First-principles data

compound & system & functional & remark & result \\
\hline
a-InGaZnO$_4$ at a low density of 5.53 g/cm³ & O atom (bonded to 1 Ga and 3 Zn at 1.89 to 2.20 Å), defect-free quenched configuration #3 & r2SCAN with semicore states & such values missed their lab check; a learned potential made the glass & ¹⁷O quadrupolar coupling constant C_Q -1.75 MHz \\
clean AlN(10-10) & C atom (in C5H7O2; bonded to H and 2 C) of reacted acetylacetone (enol) (split into C5H7O2 (on Al and N) and H (on N)), adsorbed at an areal density of 1.08/nm² & PBEsol ΔSCF on r2SCAN+rVV10 geometries & not checked against measurements; other products may be lower & ΔE$_B$(C 1s) relative to gas-phase acacH (C bonded to H and 2 C) -1.96 eV \\
pristine Co(0001) & ordered monolayer of the phosphonic acid C4H11O3P (R-PO(OH)2 → RPO3* + H2, R = butyl) & optB88-vdW on rev-vdW-DF2 geometries & not checked against measurements; a small difference, which magnifies errors & grafting energy per additional molecule between grafting densities of 3.17 and 3.81 nm⁻² (negative = favourable) 0.6 eV; grafting energy per additional molecule between grafting densities of 3.81 and 4.76 nm⁻² (negative = favourable) -4.2 eV \\
aqueous Si(OSiH$_3$)$_2$(OH)-OH + HF + H$_3$O⁺ reaction (Si–O cleavage, SiO$_2$ cluster model) & 3 additional explicit water molecules, 1 M preassociated etchant, alternative associative pathway, not the lowest path found & DLPNO-CCSD(T)/CBS//B3LYP-D4 plus ωB97M-V/SMD solvation & this method missed its lab check & Gibbs energy of activation at 25 °C taken as the largest increase from the reactants or any preceding minimum 79.2 kJ/mol \\
w-Al$_{0.67}$Sc$_{0.33}$N with Zn at 6.25% of the metal sites and charge-balancing vacancies at 2.08% of the N sites & single-domain, fully relaxed Al$_{29}$Sc$_{16}$Zn$_3$N$_{47}$ supercell, one special quasi-random structure & DFT (r2SCAN) & not checked against measurements & C11 286 GPa; C12 138 GPa; C13 123 GPa; C33 200 GPa; C44 90 GPa \\
a free-standing (101) film of 8 cation layers cut from polar orthorhombic (Pca21) ZrO2 & polar axis c, with 1 × (OH⁻ added on the positive face and H⁺ added on the negative face) per 37 Å² cell & r2SCAN+rVV10 & not checked against measurements & average Bader charge per cation in cation layer 7 from the P+ surface 2.68 e; average Bader charge per cation in cation layer 8 from the P+ surface 2.61 e \\
free-standing (011) slab of polar orthorhombic (Pca21) HfO$_2$ with 8 cation layers & polar axis: c, adsorbed H$_2$O: 4 per face, cell area: 37 Å² & PBEsol on r2SCAN+rVV10 geometries & not checked against measurements; includes the effect of the field from its faces' net charge & surface excess energy per unit area relative to the parent crystal and gaseous H$_2$O at 0 K, averaged over both sides -0.417 J/m²; excess energy over the bulk monoclinic (P21/c) polymorph and free H$_2$O molecules at 0 K -60.8 meV per cation \\
otherwise H-terminated Si(001)-2×1 & band of the Ge-H stretch of GeH2 bonded to two Si (the lower in wavenumber of 2 such; one mode per cell) at the reacting site before the step Cl* + H* → HCl(g) (with one atom from each of two neighbouring top atoms that aren't dimerised (SiH-Cl and GeH-H); each site atom also has an outer H), cell area 2.4 nm² & rev-vdW-DF2 & not checked against measurements & surface-normal component of the infrared intensity per cell 4.9 km/mol \\
SiOCH model surface of methylated a-SiO$_2$ (2.8 Si-CH$_3$/nm², 1.4 OH/nm²) & reaction O-H* + Hf(MeCp)2Me2 → O-Hf(MeCp)2Me* + CH4 (Hf(MeCp)2Me2 = dimethylbis(methylcyclopentadienyl)hafnium), surface cell area 1.45 nm², p = 10 Pa & transition-state theory on ωB97M-V//r2SCAN+rVV10 & not checked against measurements; one patch of a glass that a learned potential made; the slab may have a lower form & E$_a$ for desorption of the gaseous product (Arrhenius, 250 °C) 0.06 eV; log10 of the desorption rate constant of the gaseous product in s⁻¹ at 250 °C 12.3 \\
bare Ru(0001) & surface Ru atom (bonded to H and 9 Ru; level with the adsorbate-free surface's top heavy atom; one of 2 alike) beside the adsorbed product of the step NMe2* → MeN=CH2* + H* (earlier: NMe2 is adsorbed alone), coverage 0.99 per nm² & RPBE ΔSCF on r2SCAN+rVV10 geometries & its lab check passed, but had no case like this; the product may have lower forms & binding energy of the Ru 3d5/2 photoemission line (zero at the Fermi level, calibrated using one measured line) 279.69 eV; ruthenium 3d5/2 core-electron binding energy shift (ΔCEBE) from the same level in the substrate -0.31 eV \\
gas-phase reaction AlMe2Et → AlMeEt + Me & - & PBE0-D3(BJ) & not checked against measurements & BDE at 298 K 331.1 kJ/mol; ΔS$_{rxn}$ at 298 K and 1 bar 137 J/(mol K) \\
Ge grain-boundary diffusion in fcc Cu along the Σ5 (310)[001] symmetric tilt boundary & - & DFT (r2SCAN) & this method missed its lab check & energy of the segregated solute minus that at its most stable site in bulk Cu -0.39 eV \\
6-atom molybdenum cluster on the (110) surface of molybdenum & no chemical reaction with the support & RPBE & the same calculation in r2SCAN+rVV10 missed its lab check & energy of the heaped or upright form less the flat-lying form 1.80 eV \\
O vacancy near the interface of amorphous Al$_2$O$_3$ on bixbyite In$_2$O$_3$(001) & 1.1 Å into the amorphous Al2O3 from interface 2, total charge +1, reaction: H in the O vacancy → the vacancy + H on a nearby anion & DFT (r2SCAN) & one path at one site in one model; an end point may not be fully relaxed; the products have a lower arrangement; not checked against measurements & reaction energy 0.84 eV \\
dissociation of adsorbed CH$_3$CH$_2$CH into adsorbed CH$_3$CH$_2$C and adsorbed H on the Si-terminated (021) surface of C49-TiSi$_2$ (indexed with a < c < b) & - & optB88-vdW//rev-vdW-DF2 & not checked against measurements & surface reaction energy ΔE, each adsorbate in its own cell -0.26 eV \\
interstitial hydrogen near the interface between amorphous HfO$_2$ and the underlying amorphous SiO$_2$ & d = 0.4 Å from interface 2 into a-SiO$_2$, bonding: 1 O (q = +1), 1 Si (q = -1) & DFT (r2SCAN) & one site in one model; a metastable level in HSE06; the H stays a proton, with its electrons on the stack's own atoms; not converged with the cell's size; its depth differs with its charge; the same calculation in HSE06 missed its lab check & E(0/-1) − E$_V$, with E$_V$ of amorphous HfO$_2$ 1.38 eV \\
reaction of H$_3$O⁺(aq) with the low-k SiOCH model cluster Si(CH$_3$)$_2$(OH)-OSiH$_3$ that hydrolyzes the Si–O bond & associative pathway, 3 additional explicit waters, etchant concentration 1 mol/L & B3LYP-D4/C-PCM & this method missed its lab check; probably too high, as the hydronium must stay beside the bond & G(top) − G(bottom) at 25 °C for the two points that set the ωB97M-V barrier 108.9 kJ/mol \\
amorphous Ga-Zn oxide (Ga:Zn = 5:1) & O atom (bonded to 3 Ga; 3.87 Å from the defect) (the lower in coupling of 2 such) at an O vacancy holding two H (charge +2; as one H on metal and a hydroxyl; the missing O was bonded to 3 Ga; nearest metals Ga at 1.8 Å, Ga at 1.9 Å, Ga at 2.2 Å, Ga at 3.4 Å and Ga at 3.7 Å) & HSE06 on r2SCAN geometries & such values missed their lab check; a learned potential made the glass & ¹⁷O quadrupolar coupling constant C_Q 5.57 MHz \\
amorphous phase of In-Ga-Zn-O with 1:2:1 cation stoichiometry & In atom (bonded to 5 O and 1 H; to 5 O without the defect; 1.97 Å from the defect) at an O vacancy holding one H (charge -1; as H on metal; the missing O was bonded to 1 In, 2 Ga and 1 Zn; nearest metals Zn at 1.8 Å, In at 2.2 Å, Ga at 2.4 Å, Ga at 3.1 Å and Zn at 3.4 Å) & DFT (r2SCAN) & such values missed their lab check, which had only other elements; a learned potential made the glass; it may ionize in a larger cell; metals trap two of the electrons, and in HSE06 such forms are almost never as stable as charge +1 & nuclear quadrupole interaction constant C_Q(¹¹⁵In) 207 MHz; quadrupolar asymmetry parameter η$_Q$ 0.60 \\
the aqueous cleavage of the Ge-Ge bond of Ge(GeH3)(OH)2-GeH3 (a cluster model of germanium) by water & 3 further explicit waters, in pure water, associative path & ωB97M-V/SMD//B3LYP-D4 & this method missed its lab check; ωB97M-V's barriers for Ge and SiGe are far above those from measured etch rates & contribution of the gas-phase electronic energy to Δ‡G at T = 25 °C 93.7 kJ/mol; continuum solvation contribution to the Gibbs energy of activation at 25 °C -8.6 kJ/mol; ZPE contribution to ΔG‡ at 25 °C 3.1 kJ/mol; thermal enthalpy part of the Gibbs energy barrier at 25 °C -3.3 kJ/mol; ΔG‡ − ΔH‡ at 25 °C (entropic term, −TΔS‡) 50.8 kJ/mol \\
isolated neutral Ne–Zr atom pair & head-on impact, CM-frame energies, lowest electronic state obtained & scalar-relativistic MP2 & not checked against measurements; less sure, as one determinant describes the pair poorly & distance of closest approach at 100 eV 0.905 Å \\
the reaction cyclo[C(CH2CH3)(Si)CHCHCHCH]* → (EtCp)* + Si* on Si-terminated NiSi2(111) & - & harmonic transition-state theory on optB88-vdW//rev-vdW-DF2 & the same calculation in rev-vdW-DF2 missed its lab check on barriers & log10 of the rate constant of the forward reaction in s⁻¹ at 200 °C 5.0; log10 of the rate constant of the forward reaction in s⁻¹ at 300 °C 6.5; log10 of the rate constant of the forward reaction in s⁻¹ at 400 °C 7.7; log₁₀(k_−1/s⁻¹), reverse step, per site with θ = 1 for each reacting adsorbate, T = 300 °C 1.9 \\
amorphous InGaO_x (In/Ga = 2/1) & In atom (bonded to 6 O and 1 H; to 6 O without the defect; 2.22 Å from the defect) at interstitial H (charge -1; as H on metal; nearest metals In at 1.8 Å, In at 2.2 Å, Ga at 2.3 Å, In at 2.6 Å and Ga at 3.5 Å) & DFT (r2SCAN) & not checked against measurements; a learned potential made the glass; usually not the lowest form at this charge; without the cell's charged background, about 0.2 eV higher per unit of positive charge; with the core hole its sign may differ & initial-state ΔBE(In 1s) vs. the In mean in the defect-free film 0.63 eV; initial-state ΔBE(In 1s) vs. the same atom without the defect 0.07 eV \\
ZrCl$_4$ adsorption on Ge(100)-2×1 with a single H on each atom of every dimer & not dissociated, surface concentration 0.78E14 cm-2 & r2SCAN+rVV10 & - & total Bader charge summed over the adsorbate atoms, net of nuclear charge -0.08 e; vacuum-level change caused by the adsorbate 0.38 eV \\